Computed values

RuNi2Cu (Cm, no. 8), Ag_{Cu}, 1 of 9 replaced by GGA-PBEsol (remark: doubtful: two programs disagree under PBEsol) -> net spin moment of the cell 6.117 μB